Computed values

When the recoil ejection of C from the surface of bare 4H-SiC(11-20) (C knocked outward at 0° to the surface normal, no atom higher, 3 C-Si bonds to the substrate, 1.07 nm² supercell at 0 K) is calculated with r2SCAN (remark: Bader's method divides the host's own bonds unreliably), the Bader charge on the kicked C atom before the kick is -2.61 e and the mean Bader charge on the bonded Si neighbors before the kick is 2.62 e.